HfO$_{2}$, Hf PKA, monoclinic (baddeleyite), β = 99° with a < b < c, 7-coordinated by O, N = 192, T = 0 K, recoil direction d = [0.39 -0.19 -1], 57° from the direction to a bonded neighbour, 1.2 Å miss distance from the O atom 3.5 Å ahead by r²SCAN molecular dynamics (remark: this method missed its lab check in oxides; may be off, as a trajectory didn't conserve energy well) → threshold displacement energy (for any lasting damage) 41.0 eV, threshold displacement energy (for a Frenkel pair, not necessarily of the struck atom) 44.8 eV